First-principles data

According to GLLB-SC, CLiNO in R3m has a computed smallest direct gap of 8.304 eV.
According to HSE06, Rh₄SnZn₃ in I4/mmm has an E_f of -0.7 eV atom⁻¹.
At the HSE12 level, Co₈TaW₃ in P-4m2 shows a DOS near EF (about ±0.4 eV) of 0.335 states/eV per atom, a spin polarisation of the electronic states near the Fermi level of -23.56 % and a max. atomic spin moment ms of 2.304 μ_B.
At the SevenNet-0 (machine-learned potential) level, F₆SnZn₂ in P-62m shows an E_f of -2.2 eV atom⁻¹.
At the PET-MAD-S 1.6 (machine-learned potential) level, PbLa3Te4 in Cmmm shows a mean atomic volume of 35 A^3/atom.
At the PET-MAD-S 1.6+D3(BJ) (machine-learned potential) level, CIN in Pmmn (remark: doubtful: it relaxed to a cell whose proportions differ from the given one's by over 8%) shows an E_f of 0.4 eV atom⁻¹. As measured, CIN (R3m) has a formation enthalpy of 39.71 kcal/mol (298 K).
According to PBEsol, Ta2Co5NiAl4 in I4/mmm has a mean atomic volume of 12 A^3/atom.
According to HSE06+D3, SiCl4 in I-43m (at 1 GPa) has a lattice parameter a of 6.729 angstrom, a density of 1.852 g cm⁻³, an average nearest-neighbor distance of 2.011 angstrom, a shortest Cl nearest-neighbour distance of 2.011 angstrom, a maximum first-shell bond length around chlorine of 2.011 angstrom and a volume change of -16.92 %. In the lab, SiCl4 (phase not stated) at ambient pressure shows a density of 1.9 g/cm³ (176 K, solid).
According to MGGAC, C8H8OSe2 in P-1 has a computed Eg of 2.2 eV.
At the BEEF-vdW level, Fe₂Ni in Immm (+2% (010) biaxial strain, out-of-plane dimension fixed) shows a magnetization M of 2.0 Bohr magnetons per atom.
At the SevenNet-0 (machine-learned potential) level, IrCu15 in P-6m2 shows a lowest zone-center optical phonon frequency (negative if imaginary) of 65.54 cm^-1.
At the r²SCAN level, BaCuO₆Te in P312 shows a lattice parameter a of 5.140 angstrom, a lattice constant c of 5.785 angstrom, a density of 5.325 g cm⁻³ and an average nearest-neighbor distance of 2.010 angstrom.